Simulation summary

| formula | case | functional | remark | result |
|---|---|---|---|---|
| amorphous Ga2O3 | O atom (bonded to 3 Ga; 2.67 Å from the defect) at an O vacancy holding one H (charge -1; as H on metal; the missing O was bonded to 3 Ga; nearest metals Ga at 1.4 Å, Ga at 1.5 Å, Ga at 2.6 Å, Ga at 2.8 Å and Ga at 3.4 Å) | LAK on r2SCAN geometries | such values missed their lab check; a learned potential made the glass; the structure isn't a minimum in HSE06; metals trap two of the electrons | C_Q(¹⁷O) 5.08 MHz |
| low-density non-crystalline InGaZnO4 (mass density 5.24 g/cm³) | O atom (bonded to 1 In, 1 Ga and 2 Zn; 3.83 Å from the defect) at interstitial H (charge +1; as a hydroxyl; nearest metals Zn at 2.5 Å, In at 2.7 Å, Zn at 3.0 Å, Zn at 3.1 Å and Ga at 3.4 Å) | DFT (r2SCAN) | such values missed their lab check; a learned potential made the glass; includes a lasting rearrangement of the glass | C_Q(¹⁷O) -1.16 MHz; EFG tensor asymmetry 0.34 |
| amorphous GaZnO_x (Ga/Zn = 1/2) | O atom (bonded to 4 Zn; 2.95 Å from the defect) at interstitial H (charge -1; as H on metal; nearest metals Zn at 1.7 Å, Zn at 1.8 Å, Zn at 1.9 Å, Zn at 2.6 Å and Zn at 3.3 Å) | LAK on r2SCAN geometries | such values missed their lab check; a learned potential made the glass; usually not the lowest form at this charge | C_Q(¹⁷O) 1.95 MHz |
| amorphous In-Ga oxide (In:Ga = 2:1) | O atom (bonded to 1 In and 2 Ga; 3.96 Å from the defect) at interstitial H (charge +1; as a hydroxyl; nearest metals Ga at 2.4 Å, In at 2.6 Å, Ga at 2.7 Å, In at 2.7 Å and Ga at 2.8 Å) | HSE06 on r2SCAN geometries | such values missed their lab check; a learned potential made the glass | C_Q(¹⁷O) 6.08 MHz |
| amorphous InZnO_x (In/Zn = 2/1) | O atom (bonded to 2 In and 2 Zn; 3.60 Å from the defect) at an O vacancy (charge +2; the missing O was bonded to 3 In and 1 Zn; nearest metals In at 2.3 Å, In at 2.5 Å, In at 2.6 Å, In at 2.8 Å and Zn at 2.9 Å) | LAK on r2SCAN geometries | such values missed their lab check; a learned potential made the glass; includes a lasting rearrangement of the glass | C_Q(¹⁷O) -2.20 MHz |
| amorphous 2:1:2 indium-gallium-zinc oxide | O atom (bonded to 4 Zn; 3.50 Å from the defect) at an O vacancy holding one H (charge +1; as H on metal; the missing O was bonded to 1 Ga and 3 Zn; nearest metals Zn at 2.0 Å, Zn at 2.2 Å, Ga at 2.3 Å, Zn at 2.7 Å and Zn at 3.3 Å) | HSE06 on r2SCAN geometries | such values missed their lab check; a learned potential made the glass | C_Q(¹⁷O) -2.04 MHz |
| amorphous InGaO_x (In/Ga = 1/2) | O atom (bonded to 1 In and 2 Ga; 2.41 Å from the defect) at an O vacancy with two H 3.5 and 4.1 Å away (charge 0; as two H on metals; the missing O was bonded to 1 In and 2 Ga; the metals nearest to the vacant site are Ga at 2.0 Å, In at 2.0 Å, Ga at 2.3 Å, In at 3.0 Å and In at 3.5 Å) | LAK on r2SCAN geometries | such values missed their lab check; a learned potential made the glass | C_Q(¹⁷O) 5.93 MHz |
| amorphous 2:3:1 indium-gallium-zinc oxide | O atom (bonded to 1 In, 1 Ga and 1 Zn; 3.67 Å from the defect) at interstitial H (charge +1; as a hydroxyl; nearest metals Ga at 2.5 Å, In at 2.6 Å, In at 2.8 Å, In at 2.8 Å and In at 3.1 Å) | DFT (r2SCAN) | such values missed their lab check; a learned potential made the glass | C_Q(¹⁷O) 3.97 MHz; EFG tensor asymmetry 0.51 |
| amorphous InGaO_x (In/Ga = 1/5) | O atom (bonded to 3 Ga; 3.24 Å from the defect) at an O vacancy with two H 4.0 and 5.8 Å away (charge +2; as one H on metal and a hydroxyl; the missing O was bonded to 3 Ga; the metals nearest to the vacant site are Ga at 2.1 Å, Ga at 2.2 Å, Ga at 2.6 Å, Ga at 2.8 Å and Ga at 3.0 Å) | LAK on r2SCAN geometries | such values missed their lab check; a learned potential made the glass; includes a lasting rearrangement of the glass | C_Q(¹⁷O) 4.84 MHz |
| amorphous Ga-Zn oxide (Ga:Zn = 2:1) | O atom (bonded to 3 Ga; 3.22 Å from the defect) at an O vacancy (charge 0; the missing O was bonded to 2 Ga and 2 Zn; nearest metals Zn at 1.6 Å, Zn at 1.6 Å, Ga at 1.9 Å, Ga at 2.5 Å and Ga at 3.5 Å) | HSE06 on r2SCAN geometries | such values missed their lab check; a learned potential made the glass | C_Q(¹⁷O) 5.09 MHz |
| amorphous Ga-Zn oxide (Ga:Zn = 5:1) | O atom (bonded to 2 Ga and 1 Zn at 1.81 to 1.94 Å) (the higher in coupling of 2 such), defect-free, quenched sample 5 | HSE06 on r2SCAN geometries | such values missed their lab check; a learned potential made the glass | C_Q(¹⁷O) 5.86 MHz |
| amorphous In-Ga-Zn oxide (In:Ga:Zn = 3:1:1) | O atom (bonded to 4 In; 3.43 Å from the defect) at interstitial H (charge -1; as a hydroxyl; nearest metals In at 2.6 Å, Zn at 2.8 Å, In at 2.8 Å, In at 2.9 Å and In at 3.0 Å) | LAK on r2SCAN geometries | such values missed their lab check; a learned potential made the glass; it may ionize in a larger cell; metals trap two of the electrons, and in HSE06 such forms are almost never as stable as charge +1; includes a lasting rearrangement of the glass; the sign means little, as η is near 1 | C_Q(¹⁷O) 1.90 MHz |
| amorphous 3:2:1 indium-gallium-zinc oxide | O atom (bonded to 2 In and 1 Ga; 2.92 Å from the defect) at an O vacancy (charge 0; the missing O was bonded to 2 In and 1 Ga; nearest metals In at 1.5 Å, In at 1.8 Å, Ga at 2.2 Å, In at 3.6 Å and Ga at 3.7 Å) | HSE06 on r2SCAN geometries | such values missed their lab check; a learned potential made the glass; the structure isn't a minimum in HSE06 | C_Q(¹⁷O) 4.29 MHz |
| amorphous 4:1:1 indium-gallium-zinc oxide | O atom (bonded to 4 In; 2.82 Å from the defect) at an O vacancy holding one H (charge +1; as H on metal; the missing O was bonded to 2 In and 1 Ga; nearest metals Ga at 1.7 Å, In at 2.4 Å, In at 2.6 Å, In at 3.3 Å and In at 3.6 Å) | LAK on r2SCAN geometries | such values missed their lab check; a learned potential made the glass | C_Q(¹⁷O) -2.04 MHz |
| amorphous In-Ga-Zn oxide (In:Ga:Zn = 2:1:3) | O atom (bonded to 2 In and 2 Zn at 1.92 to 2.28 Å), defect-free, quenched sample 5 | HSE06 on r2SCAN geometries | such values missed their lab check; a learned potential made the glass | C_Q(¹⁷O) 2.31 MHz |
| amorphous In-Ga-Zn oxide (In:Ga:Zn = 1:4:1) | O atom (neighbours Ga at 1.86 Å (which has 4 O), In at 2.07 Å (5 O), In at 2.08 Å (6 O); 2.48 Å from the defect) at interstitial H (charge -1; as H on metal; nearest metals In at 1.7 Å, Ga at 2.6 Å, In at 2.7 Å, Ga at 2.8 Å and Zn at 2.8 Å) | HSE06 on r2SCAN geometries | such values missed their lab check; a learned potential made the glass; usually not the lowest form at this charge | C_Q(¹⁷O) 6.11 MHz; EFG tensor asymmetry 0.45 |